According to DFT-LDA, CsPbSb (space group P63mc) has a lowest optical phonon at the zone centre (negative if imaginary) of 29.15 cm⁻¹.